First-principles data

β-silicon nitride, Si-site Pb (Pb_Si), net spin 0 μB at charge 0 and 1 μB at charge -1
functional: DD-r²SCAN
remark: one charge is never the lowest (negative U); such barriers missed their lab check, and real ones can be far lower
classical e⁻ capture barrier (CCD curve crossing, q_initial = 0): 0.60 eV
Marcus barrier for electron capture in charge state 0: 0.46 eV

monoclinic hafnium oxide [P21/c], F at an interstitial site (F_i), net spin 1 μB at charge 0 and 0 μB at charge -1, in a metastable form at charge -1
functional: HISS
remark: such barriers missed their lab check, and real ones can be far lower
classical e⁻ capture barrier (CCD curve crossing, q_initial = 0): 0.63 eV
Marcus barrier for electron capture in charge state 0: 0.84 eV

diamond cubic silicon [Fd-3m], Sn–H defect pair (Sn_Si–H_i), net spin 1 μB at charge 0 and 0 μB at charge -1
functional: DD-r²SCAN
remark: one charge is never the lowest (negative U); from an extrapolated curve; such barriers missed their lab check, and real ones can be far lower
classical barrier to hole trapping by the defect in charge state -1, from configuration-coordinate curves: 1.37 eV

4H-silicon carbide, C-site O (O_C), on the quasi-cubic site of C, net spin 1 μB at charge +1 and 0 μB at charge 0, in a metastable form at charge +1
functional: DFT (r2SCAN)
remark: from an extrapolated curve; such barriers missed their lab check, and real ones can be far lower
classical barrier to hole trapping by the defect in charge state 0, from configuration-coordinate curves: 0.08 eV

IGZO [P2/m], O-site P (P_O), with its cations ordered, on the O site with 3 In + 1 Zn neighbours at a mean 2.12 Å, net spin 0 μB at charge +7 and 1 μB at charge +6, in a metastable form at charge +7
functional: DFT (r2SCAN)
remark: it has rearranged away from the named sites; one charge is never the lowest (negative U); an unsure charge correction; one vibration describes it poorly; one charge would lose its carrier to a band; such barriers missed their lab check, and real ones can be far lower
classical barrier to hole trapping by the defect in charge state +6, from configuration-coordinate curves: 0.68 eV